Formula, Symmetry, System, Theory, Remark, Initial-state ΔBE(Si 2p) vs. defect-free crystal (single atom at r = 2.5 Å from defect center) [eV], "Average initial-state Si 2p core-level shift (CLS, binding-energy scale) from pristine bulk for 2 atoms in the shell 2.8 Å from the defect center, lower in value of the shell's 2 environments [eV]", "Silicon 2p initial-state chemical shift in binding energy, referenced to the perfect lattice and averaged over the 2 atoms in the higher-valued of 2 distinct sets lying 2.8 Å from the centre of the defect [eV]", Si 2p binding-energy shift from the defect-free crystal in the initial-state approximation (average of 2 atoms 3.1 Å from the defect center) [eV], Si 2p binding-energy shift from the defect-free crystal in the initial-state approximation (average of 2 atoms 3.5 Å from the defect center) [eV], Si 2p binding-energy shift from the defect-free crystal in the initial-state approximation (average of 2 atoms 3.7 Å from the defect center) [eV]
4H-silicon carbide, P6_3mc, "complex formed by C-site F and Si-site Be, 4H polytype, charge -1, on the C site with 4 Si at 1.89 Å and the Si site with 4 C at 1.89 to 1.90 Å", DFT (r2SCAN), such values missed their lab check; the frozen core may make Si's shifts 10 to 20% too large, 0.47, -0.49, -0.28, -0.57, -0.63, -0.54